First-principles data

DFT-LDA gives AuInS2 (#122) (remark: doubtful: it includes the strain energy of another functional's geometry) an energy of formation of -0.34 eV per atom.